formula	system	theory	remark	vertical emission energy if radiative (electron capture at charge +1) [eV]	vertical photoionization energy (electron release from charge 0) [eV]
m-HfO2	interstitial Mo atom, spin magnetic moments of 1 and 0 μB in charge states +1 and 0, respectively	HSE06	the spin is unsure; such energies were too low in their lab check	0.51	2.15